Calculated properties

crystal & space group & method & result \\
\hline
Ca2RhIr4B4 & Fmmm & r²SCAN & nearest neighbours (Ir–B) 2.11 Å; nearest neighbours (Rh–B) 2.16 Å; nearest neighbours (Ca–B) 3.02 Å \\
ZnHfPN & R$\bar{3}$m & r²SCAN & nearest neighbours (Hf–N) 2.11 Å; nearest neighbours (Zn–P) 2.32 Å \\
Ca$_{2}$Cs$_{2}$Si$_{3}$O$_{9}$ & Pc & r²SCAN & nearest neighbours (Si–O) 1.60 Å; nearest neighbours (Ca–O) 2.19 Å; nearest neighbours (Cs–O) 2.93 Å \\
TiZr$_{2}$Sc & Pmmn & r²SCAN & nearest neighbours (Zr–Ti) 2.86 Å; nearest neighbours (Sc–Zr) 3.03 Å; nearest neighbours (Zr–Zr) 3.08 Å \\